At the PW91 level, tetragonal Au3Co3Mn2 (space group P-4m2, #115) shows a D(E) averaged from about 0.2 eV below to about 0.2 eV above EF of 0.769 states/eV per atom, a near-EF spin polarization of -44.04 % and a largest atomic spin magnetic moment of 3.596 μ_B.
According to PBEsol, NaCl-type HfC has a D(E) averaged from about 0.2 eV below to about 0.2 eV above EF of 0.144 states/eV per atom.
At the PBEsol level, rhombohedral GaCuLi2As2 (space group R3m, #160) (at a pressure of 10 GPa) shows a D(E) averaged from about 0.2 eV below to about 0.2 eV above EF of 0.074 states/eV per atom.
According to PBEsol, ThNi2Ge2 (space group I4/mmm) (+1.5% biaxial strain in the (001) plane) has a D(E) averaged from about 0.2 eV below to about 0.2 eV above EF of 0.540 states/eV per atom, an E(ε) − E(0) of 5.369 meV atom⁻¹ and a ⟨σ∥⟩ (tension positive) of 3.354 GPa.
According to PW91, Ti2CN (space group R-3m) (on the lattice of Hf2CN) has a D(E) averaged from about 0.2 eV below to about 0.2 eV above EF of 0.446 states/eV per atom and an average electron speed at the Fermi level of 4.657 10⁵ m/s.
According to r2SCAN+rVV10, rhombohedral WHfCSi (space group R3m, #160) ((0001) plane strained biaxially by +1.6%) has a D(E) averaged from about 0.2 eV below to about 0.2 eV above EF of 0.176 states/eV per atom and an average electron speed at the Fermi level of 3.453 10⁵ m/s.
At the LDA+SOC level, CsCl-type ZrCu (+2% equibiaxial strain in (111), other strain components zero) (remark: doubtful: the average over energy may be far from the value at the Fermi level itself, and can even change the other way) shows a D(E) averaged from about 0.2 eV below to about 0.2 eV above EF of 1.412 states/eV per atom.
At the WC level, cubic Laves phase Ni2La (-4.5% equibiaxial strain in (001), other strain components zero) shows a D(E) averaged from about 0.2 eV below to about 0.2 eV above EF of 0.589 states/eV per atom.
At the LDA level, tetragonal Ru2GdGe2 (space group I4/mmm, #139) shows a D(E) averaged from about 0.2 eV below to about 0.2 eV above EF of 0.598 states/eV per atom, a near-EF spin polarization of -10.53 % and a largest atomic spin magnetic moment of 6.912 μ_B.
At the PBEsol level, orthorhombic Al2TaTi (space group Pmmm, #47) (at a pressure of 1.5 GPa) shows a D(E) averaged from about 0.2 eV below to about 0.2 eV above EF of 0.646 states/eV per atom and an average electron speed at the Fermi level of 4.128 10⁵ m/s.
At the PBE level, Bi2TiAlO6 (space group P4/mmm) shows a D(E) averaged from about 0.2 eV below to about 0.2 eV above EF of 0.290 states/eV per atom.
According to WC, a sheet of PtSTe has a D(E) averaged from about 0.2 eV below to about 0.2 eV above EF of 1.142 states/eV per atom.
At the PBE level, TiTa3NbC5 (space group Imm2) shows a D(E) averaged from about 0.2 eV below to about 0.2 eV above EF of 0.311 states/eV per atom.
At the rev-vdW-DF2 level, monoclinic MoW2Ge2Si4 (space group Cm, #8) shows a D(E) averaged from about 0.2 eV below to about 0.2 eV above EF of 0.134 states/eV per atom.
According to PBE, orthorhombic NbTa2N3 (space group Amm2, #38) (remark: doubtful) has a D(E) averaged from about 0.2 eV below to about 0.2 eV above EF of 0.049 states/eV per atom.
At the rSCAN level, B2 RuSc shows a D(E) averaged from about 0.2 eV below to about 0.2 eV above EF of 0.782 states/eV per atom and an average electron speed at the Fermi level of 5.943 10⁵ m/s.